Calculated properties

Task: estimate the B3LYP-D4/C-PCM with no outer waters result for [Ce(SO4)(OH)(H2O)6](aq) (dodecahedral, doublet, ligand bound by 1 sulfuryl O; ligand, in any protonation state: sulfate).
Answer: bond length from Ce to the ligand's sulfuryl O 2.481 Å, bond length R(Ce–OH) 2.234 angstrom, shortest cerium–water bond length 2.620 angstrom and longest Ce–O(H2O) bond 2.717 angstrom